[DFT (PBEsol)] (100)-oriented Ba2SrAg surface (space group #62), 4.2 Å thick film: surface energy σ = 0.44 J/m^2
[DFT (PBEsol)] Rb3OI (space group #221), Se_I center, 1 in every 8 substituted: cell spin magnetic moment = 1 Bohr magnetons, largest atomic spin magnetic moment = 0.132 Bohr magnetons
[HSE06 hybrid DFT] RhNiP (space group #129), Au_Ni center, 1 in every 8 substituted: substitution energy = 3.19 eV
[HISS] Y2O3, (001) film, about 13 Å thick: CBM depth below vacuum = 1.21 eV
[HSE06+D3(BJ)] ordered In0.375Ga0.625Se0.5S0.5 (space group #1), P_S center (site 2 of 4), 1 in every 8 substituted: calculated widest DOS gap near the Fermi level E_F = 0.807 eV, calculated energy gap between occupied and unoccupied states = 0.000 eV
[DFT (PBEsol)] MoRuNi, (010) film, about 8 Å thick (on the ordered crystal's own axes), with Co for the outermost Ni: magnetization M = 0.25 μ_B/atom
[r2SCAN meta-GGA] Li6Nb2O7 (space group #2): heat of formation = -2.44 eV/atom
[r2SCAN meta-GGA] (001)-oriented AmI2 surface (space group #14), 11.4 Å thick film (remark: doubtful: it includes the strain energy of another functional's geometry): surface energy σ = 0.31 J/m^2